DFT results

When the (110) surface of InNbTeO5(TeO3) [Pca21] is calculated with r2SCAN+rVV10, the γ$_{surf}$ is 1.05 J/m2.
When the (221) surface of L12 Pd3Au [Pm-3m] is calculated with r2SCAN meta-GGA, the γ$_{surf}$ is 1.56 J/m2.
We ran r2SCAN+rVV10 on a (11-20)-oriented CuPt-ordered Ga$_{0.5}$Al$_{0.5}$As surface and found that its γ$_{surf}$ is 0.92 J/m2.
When a (11-1)-oriented Al$_{2}$Ca$_{6}$O surface [No. 12] is calculated with r2SCAN+rVV10, the γ$_{surf}$ is 0.81 J/m2.
When a (0001)-oriented ZnCoSb$_{2}$ surface [No. 164] (no spin) is calculated with r2SCAN meta-GGA, the γ$_{surf}$ is 0.84 J/m2.
When the (11-23) surface of BiAlO3 [R3m] is calculated with r2SCAN meta-GGA, the γ$_{surf}$ is 1.19 J/m2.
When a (100)-oriented Sc$_{3}$N$_{2}$ surface [No. 12] is calculated with r2SCAN meta-GGA, the γ$_{surf}$ is 1.20 J/m2.
When the (21-31) surface of HfRh6SiP3 [P-6] is calculated with r2SCAN meta-GGA, the γ$_{surf}$ is 1.80 J/m2.
We ran r2SCAN meta-GGA on a (012)-oriented RuTaP surface [No. 62] and found that its γ$_{surf}$ is 2.34 J/m2.
We ran r2SCAN meta-GGA on a (3-2-12)-oriented AlFe$_{8}$ surface [No. 148] and found that its γ$_{surf}$ is 2.62 J/m2.
We ran r2SCAN+rVV10 on the (01-12) surface of K6PtSb2 [R-3m] (remark: perhaps lowered by a distortion) and found that its γ$_{surf}$ is 0.33 J/m2.
When a (100)-oriented La$_{16}$Si$_{11}$Sb surface [No. 81] is calculated with r2SCAN meta-GGA (remark: perhaps lowered by a distortion), the γ$_{surf}$ is 0.96 J/m2.
When a (110)-oriented Sn$_{16}$Be$_{15}$MnP$_{32}$ surface [No. 81] is calculated with r2SCAN meta-GGA, the γ$_{surf}$ is 0.97 J/m2.
We ran r2SCAN meta-GGA on a (110) slab of iron diboride (FeB$_{2}$) [No. 59] and found that its γ$_{surf}$ is 2.47 J/m2.
When the (103) surface of Na3CaTbMo4O16 [P-1] is calculated with r2SCAN meta-GGA, the γ$_{surf}$ is 0.50 J/m2.
When a (201)-oriented Ti$_{3}$Si surface [No. 86] is calculated with r2SCAN meta-GGA, the γ$_{surf}$ is 2.15 J/m2.